Calculated properties

crystal & system & functional & remark & height of O above the clean surface's top atoms [Å] & distance from O to the nearest Ru [Å] & distance from O to the nearest other O of the layer [Å] & Bader charge of O [e] \\
\hline
transition-state structure for O diffusing into the Ru(10$\bar{1}$0) slab & end states: most stable surface site and most stable subsurface site down to 2.15 Å, moving atom: the most weakly adsorbed of 3 O per cell (4.3 nm⁻²), others remain adsorbed & rev-vdW-DF2 & the saddle leads to a state with another adatom moved & -0.55 & 1.98 & 2.47 & -0.89 \\